Calculated properties

formula, symmetry, system, method, remark, formation energy [eV/atom], lab value
BaPbMoWO8, "I-4, tetragonal", -, r²SCAN, -, -2.44, -
MgFe2O4, Fd-3m, -, PBEsol, not the ground state, -1.64, "formation enthalpy -1427 kJ/mol (magnesioferrite, inverse spinel, 298 K)"
ordered GaTe0.5Se0.25S0.25, "P3m1, trigonal", -, PBE+D3(BJ), -, -0.43, -
Li2O, Fm-3m, -, PBEsol, doubtful: it includes the strain energy of another functional's geometry, -1.88, formation enthalpy -599.1 kJ/mol (anti-CaF2 type)
magnesium cadmium lead fluoride Mg2CdPbF8, "I4/mmm, tetragonal", -, r²SCAN, doubtful: it includes the strain energy of another functional's geometry, -3.03, -
intermetallic Mn2CoAu, "P4/mmm, tetragonal", -, PBEsol, not the ground state, 0.08, -
W2MoS6, Cm, "sheet, 1 layer", MACE-MPA-0+D3(BJ) (machine-learned potential), -, -0.87, -
ordered Al0.75In0.25N, "Pm-3m, cubic", -, PBE, doubtful: it includes the strain energy of another functional's geometry, -0.76, -
strontium magnesium oxide SrMgO2, "Pnma, orthorhombic", -, RPBE, doubtful: it includes the strain energy of another functional's geometry, -2.46, -
zirconium tin sulfide ZrSnS4, "P2/m, monoclinic", "2D sheet, 1 layer", PET-OMat-S+D3(BJ) (machine-learned potential), -, -0.96, -
vanadium nitride VN, "P6_3mc, hexagonal", -, BLYP, -, -1.09, VN (Fm-3m): formation enthalpy -217.1 kJ/mol (298.15 K)
HfSi2N4, "R3m, rhombohedral", -, LDA, -, -1.33, -